Relaxed structures from a DFT study of a free-standing (110) film of 8 cation layers cut from tetragonal (P42/nmc) ZrO2; indexed on a 3.6 × 3.6 × 5.2 Å cell, bare

They can include metastable forms, forms that only their symmetry keeps from distorting, and reference structures, such as a clean host or a free molecule. Many lattices were held, and may come from another functional. Learned potentials proposed many of the starting structures, and made any amorphous part.

A film (32 O and 16 Zr atoms), relaxed in r2SCAN+rVV10:
48
Lattice="5.0837 0 0 0 5.2038 0 0 0 34.1" pbc="T T F"
O 1.124 3.517 6.996
O 3.679 0.974 7.109
Zr 2.359 4.787 7.91
Zr 4.928 2.247 8.028
O 1.194 0.938 8.834
O 3.745 3.703 8.938
O 1.23 3.628 9.582
O 3.893 1.243 9.751
Zr 0.138 5.075 10.537
Zr 2.659 2.582 10.711
O 1.294 1.165 11.638
O 3.808 4.079 11.683
O 1.318 3.793 12.091
O 3.71 1.54 12.278
Zr 2.535 0.034 13.214
Zr 0.031 2.67 13.209
O 1.262 1.514 14.355
O 3.75 3.671 14.37
O 1.249 4.155 14.565
O 3.708 0.996 14.698
Zr 2.526 2.588 15.735
Zr 5.066 5.181 15.812
O 1.232 1.058 17.043
O 1.218 3.59 17
O 3.759 1.618 17.102
O 3.774 4.15 17.056
Zr 2.523 0.026 18.287
Zr 5.068 2.62 18.365
O 1.165 4.213 19.403
O 3.789 1.05 19.537
O 1.207 1.537 19.728
O 3.802 3.692 19.743
Zr 2.572 2.537 20.89
Zr 5.075 5.174 20.886
O 1.163 3.663 21.821
O 3.856 1.414 22.01
O 1.262 1.124 22.416
O 3.833 4.042 22.461
Zr 0.115 2.624 23.388
Zr 2.678 0.132 23.563
O 1.352 3.96 24.348
O 3.771 1.578 24.52
O 1.203 1.5 25.16
O 3.737 4.267 25.264
Zr 2.386 2.958 26.071
Zr 4.9 0.418 26.19
O 1.137 4.23 26.989
O 3.665 1.687 27.104

A film (32 O and 16 Zr atoms), relaxed in r2SCAN+rVV10:
48
Lattice="5.0837 0 0 0 5.2038 0 0 0 34.7" pbc="T T F"
O 3.964 2.395 7.013
O 1.457 5.181 7.247
Zr 2.719 3.665 7.91
Zr 0.138 1.2 8.124
O 3.967 4.94 8.725
O 1.245 2.778 9.046
O 3.761 2.491 9.62
O 1.034 0.362 9.981
Zr 4.886 3.978 10.518
Zr 2.334 1.631 10.866
O 3.582 0.059 11.373
O 1.273 3.221 11.819
O 3.834 2.838 12.224
O 1.505 0.794 12.683
Zr 2.748 4.39 13.164
Zr 0.201 2.083 13.556
O 4.054 0.477 14.022
O 1.276 3.664 14.521
O 3.795 3.256 14.856
O 1.019 1.24 15.363
Zr 4.874 4.827 15.82
Zr 2.333 2.53 16.222
O 3.559 0.915 16.675
O 1.257 4.11 17.191
O 3.823 3.696 17.509
O 1.52 1.688 18.026
Zr 2.747 0.072 18.478
Zr 0.206 2.979 18.88
O 4.06 1.362 19.337
O 1.284 4.551 19.844
O 3.803 4.142 20.179
O 1.025 2.125 20.678
Zr 4.877 0.52 21.144
Zr 2.331 3.417 21.536
O 3.573 1.809 22.017
O 1.244 4.969 22.477
O 3.805 4.586 22.88
O 1.497 2.544 23.327
Zr 2.745 0.972 23.834
Zr 0.192 3.829 24.182
O 4.045 2.24 24.718
O 1.317 0.111 25.08
O 3.834 5.028 25.654
O 1.111 2.867 25.975
Zr 4.94 1.402 26.576
Zr 2.359 4.142 26.791
O 3.621 2.625 27.453
O 1.114 0.208 27.687
